Simulation summary

At the HSE06 hybrid DFT level, magnesium substituting for gallium adjacent to sulfur substituting for oxygen in beta-Ga2O3 (charge 0, spin 1/2, on the O site with 3 Ga at a mean 1.91 Å and the Ga site with 6 O at a mean 2.00 Å, about C1 symmetry, nucleus: Ga with 6 O at 1.92 to 2.07 Å, 3.19 Å from the atom with the most spin) (remark: this charge is never the stable one; the isotropic part lacks core polarization) shows a smallest-magnitude principal value of the ⁶⁹Ga hyperfine tensor of -21.4 MHz, a ⁶⁹Ga A-tensor eigenvalue of intermediate magnitude of -22.0 MHz and a ⁶⁹Ga A-tensor eigenvalue of largest magnitude of -22.9 MHz. At the HSE06 hybrid DFT level, Sn on Ga's site next to Zn on Ga's site in InGaZnO4 [P2/m] (Ga and Zn ordered in rows, charge +1, spin 1/2, about C1 symmetry, nucleus: Ga with 5 O at 1.85 to 2.15 Å, 1.94 Å from the atom with the most spin) (remark: the isotropic part lacks core polarization) shows a smallest-magnitude principal value of the ⁶⁹Ga hyperfine tensor of -68.9 MHz, a ⁶⁹Ga A-tensor eigenvalue of intermediate magnitude of -70.8 MHz and a ⁶⁹Ga A-tensor eigenvalue of largest magnitude of -72.8 MHz. At the HSE06 hybrid DFT level, beryllium substituting for gallium adjacent to iron substituting for gallium in wurtzite GaN (charge 0, spin 3, about C1 symmetry, nucleus: Ga with 4 N at 1.93 to 1.95 Å, 3.16 Å from the atom with the most spin) (remark: a state with opposed spins is lower; not HSE06's ground state; the isotropic part lacks core polarization) shows a smallest-magnitude principal value of the ⁶⁹Ga hyperfine tensor of -9.66 MHz, a ⁶⁹Ga A-tensor eigenvalue of intermediate magnitude of -11.6 MHz and a ⁶⁹Ga A-tensor eigenvalue of largest magnitude of -12.3 MHz. At the HSE06 hybrid DFT level, gallium substituting for aluminum adjacent to a vacant oxygen site in corundum (Al2O3) (charge -1, spin 1/2, about C1 symmetry, nucleus: Ga with 3 O at 1.99 to 2.21 Å, part of the defect and with the most spin) (remark: the isotropic part lacks core polarization) shows a smallest-magnitude principal value of the ⁶⁹Ga hyperfine tensor of 496 MHz, a ⁶⁹Ga A-tensor eigenvalue of intermediate magnitude of 517 MHz and a ⁶⁹Ga A-tensor eigenvalue of largest magnitude of 848 MHz.